Q: What does r2SCAN meta-GGA give for NiCuGa [No. 8]?
A: The electrons per atom (filled shells, Ga 4p) is 2.6 and the band centre from the Fermi level (filled shells, Ga 4p) is -4.33 eV.

Q: What does r2SCAN meta-GGA give for La2Ni5Zn5 [Pmmm]?
A: The electrons per atom (filled shells, Zn 3d) is 9.9 and the band centre from the Fermi level (filled shells, Zn 3d) is -7.52 eV.

Task: estimate the r²SCAN+rVV10 result for AgAuSbTe3 [No. 11].
Answer: electrons per atom (filled shells, Sb 5p) 2.9, electrons per atom (filled shells, Te 5s) 1.9, band centre from the Fermi level (filled shells, Te 5s) -11.37 eV, electrons per atom (filled shells, Te 5p) 4.3 and band centre from the Fermi level (filled shells, Te 5p) -2.92 eV

Task: estimate the r²SCAN+rVV10 result for BaYbPBr [No. 160].
Answer: electrons per atom (filled shells, Ba 5p) 5.9, band centre from the Fermi level (filled shells, Ba 5p) -14.19 eV, electrons per atom (filled shells, Yb 5d) 1.5, electrons per atom (filled shells, Yb 4f) 13.6, band centre from the Fermi level (filled shells, Yb 4f) -0.16 eV and electrons per atom (filled shells, P 3p) 4.4

Q: What does r²SCAN+rVV10 give for BiSBr [No. 62]?
A: The electrons per atom (filled shells, Bi 6s) is 2.0, the band centre from the valence band top (filled shells, Bi 6s) is -9.48 eV, the electrons per atom (filled shells, Bi 6p) is 2.1, the electrons per atom (filled shells, S 3p) is 4.6, the band centre from the valence band top (filled shells, S 3p) is -1.72 eV and the electrons per atom (filled shells, Br 4p) is 5.4.

Q: What does r2SCAN meta-GGA give for C15 GdAl2?
A: The electrons per atom (filled shells, Gd 5d) is 2.3, the band centre from the Fermi level (filled shells, Gd 5d) is -1.99 eV, the electrons per atom (filled shells, Gd 4f) is 7.0, the band centre from the Fermi level (filled shells, Gd 4f) is -5.23 eV, the electrons per atom (filled shells, Al 3p) is 2.2 and the band centre from the Fermi level (filled shells, Al 3p) is -3.14 eV.

Task: estimate the r2SCAN meta-GGA result for Zr2FeGa3 [No. 194].
Answer: electrons per atom (filled shells, Ga 4p) 2.4 and band centre from the Fermi level (filled shells, Ga 4p) -3.55 eV

Q: What does r2SCAN meta-GGA give for Y2TaIr3 [No. 194]?
A: The electrons per atom (filled shells, Y 4d) is 2.1, the band centre from the Fermi level (filled shells, Y 4d) is -2.72 eV, the electrons per atom (filled shells, Ta 5d) is 3.9, the band centre from the Fermi level (filled shells, Ta 5d) is -2.94 eV, the electrons per atom (filled shells, Ir 5d) is 7.9 and the band centre from the Fermi level (filled shells, Ir 5d) is -3.16 eV.